ordered Ga<sub>0.5</sub>Al<sub>1.5</sub>O<sub>3</sub> (R3), lead-for-aluminum substitution (Pb<sub>Al</sub>) (site 2 of 3), 1/12 substitution; PET-OMat-S (machine-learned potential); ΔE<sub>sub</sub>: 8.03 eV
GeSi4C (P3m1), Sb substituting for Ge, 1 in 4; LAK (remark: doubtful: it includes the strain energy of another functional's geometry); ΔE<sub>sub</sub>: 0.82 eV
K<sub>3</sub>Au<sub>3</sub>Sb<sub>2</sub> (R-3m), barium-for-potassium substitution (Ba<sub>K</sub>) (14-fold site), 1/12 substitution; DFT-PBEsol (remark: doubtful); ΔE<sub>sub</sub>: -0.67 eV
WSSe (P-6m2), Te substituting for Se (site 2 of 2), 1 in 16; SevenNet-l3i5+D3(BJ) (machine-learned potential); ΔE<sub>sub</sub>: 0.95 eV